Calculated properties

a free-standing (001) film of 6 cation layers cut from tetragonal (P42/nmc) Hf0.5Zr0.5O2 (indexed on a 3.6 × 3.6 × 5.2 Å cell, Hf and Zr in alternate planes, with 1 H2O taken up on each face per 26 Å² cell) was studied in PBEsol on r2SCAN+rVV10 geometries (remark: the same calculation in r2SCAN+rVV10 missed its lab check; the film left that phase as it relaxed, and what it became depends on the search), where its adsorption energy per H2O relative to the bare film (negative if favorable) equals -1.980 eV.

Within PBEsol on r2SCAN+rVV10 geometries, a free-standing (100) film of 8 cation layers cut from tetragonal (P42/nmc) HfO2 (indexed on a 3.6 × 3.6 × 5.2 Å cell, with 1 × (O replaced by 2 F) on each face per 37 Å² cell) (remark: not checked against measurements; it may have no barrier to the lower form; rough, as the bare film leaves this phase; only metastable) is found to have a substitution energy per O replaced with 2 F, relative to the clean slab, with HF as reactant and H2O as by-product (negative if exothermic) of -1.986 eV.

a free-standing (101) film of 8 cation layers cut from polar orthorhombic (Pca21) ZrO2 (polar axis c, in-plane lattice relaxed, with areas as cut, with 1 × (OH⁻ added on the positive face and H⁺ added on the negative face) per 37 Å² cell) was studied in r2SCAN on r2SCAN+rVV10 geometries (remark: not checked against measurements; rough, as the bare film leaves this phase), where its adsorption energy ΔE_ads of H2O on the bare slab, normalized per pair of surface charges added (negative if stabilizing) equals -3.060 eV.